First-principles data

At the HSE06+D3(BJ) level, a neutral Zr monovacancy (site 1 of 3) in HfZr$_{3}$S$_{7}$Se (P3m1) (36-atom cell, chemical potentials of the pure elements) (remark: doubtful: it includes the strain energy of another functional's geometry) shows a ΔE$_{f}$ of 7.7 eV.

At the DFT-r2SCAN level, a neutral Al-on-Si antisite defect in RuRhAlSi (F$\bar{4}$3m) (32-atom cell, chemical potentials of the pure elements) shows a ΔE$_{f}$ of -1.3 eV.

According to DFT (LDA), a neutral Ga-on-Se antisite defect (site 2 of 4) in In$_{3}$GaSe$_{2}$S$_{2}$ (P3m1) (48-atom cell, chemical potentials of the pure elements) (remark: doubtful: it includes the strain energy of another functional's geometry) has a ΔE$_{f}$ of 2.6 eV.

According to DFT (LDA), a neutral Te-on-In antisite (site 3 of 3) in InTe (C2/m) (36-atom cell, In-rich) (remark: doubtful: it includes the strain energy of another functional's geometry) has a ΔE$_{f}$ of 2.3 eV.

At the PET-OMat-S (machine-learned potential) level, a neutral Si monovacancy (site 8 of 11) in GeSi$_{15}$ (Pmm2) (32-atom supercell, Si-rich conditions) shows a ΔE$_{f}$ of 3.6 eV.

At the DFT-HSE06 level, a neutral Ge monovacancy in La$_{2}$AuGe (P2$_{1}$/m) (32-atom cell, chemical potentials of the pure elements) (remark: doubtful: it includes the strain energy of another functional's geometry) shows a ΔE$_{f}$ of 2.3 eV.

At the mBEEF level, a neutral Pd vacancy (site 5 of 5) in Mg3Pd12Al (P4/mmm) (32-atom cell, from the pure elements) (remark: doubtful: it includes the strain energy of another functional's geometry) shows a ΔE$_{f}$ of 1.2 eV.

According to r²SCAN+D3(BJ), a neutral Ga vacancy (site 2 of 2) in LiAgGa2Se4 (I-4) (32-atom cell, from the pure elements) (remark: doubtful: it includes the strain energy of another functional's geometry) has a ΔE$_{f}$ of 4.7 eV.

At the SCAN+rVV10 level, a neutral Si monovacancy (next to 6 Hf and 3 Ti) in HfTiSi (P31m) (27-atom cell, chemical potentials of the pure elements) (remark: doubtful: it includes the strain energy of another functional's geometry) shows a ΔE$_{f}$ of 4.3 eV.

According to r²SCAN+D3(BJ)-ATM, a neutral O monovacancy (site 3 of 3) in Sr$_{2}$Zn$_{3}$O$_{5}$ (Immm) (50-atom cell, chemical potentials of the pure elements) has a ΔE$_{f}$ of 4.4 eV.

According to DFT-r2SCAN, a neutral Zr monovacancy (next to 12 Cr and 4 Zr) in Zr$_{3}$Cr$_{8}$Al (P3m1) (36-atom cell, chemical potentials of the pure elements) (remark: doubtful) has a ΔE$_{f}$ of 4.7 eV.

At the DFT (LDA) level, a neutral Ga-on-Ag antisite defect (site 2 of 4) in Sr$_{2}$Ag$_{5}$Ga$_{3}$ (P$\bar{4}$m2) (30-atom cell, chemical potentials of the pure elements) (remark: doubtful: it includes the strain energy of another functional's geometry) shows a ΔE$_{f}$ of -0.3 eV.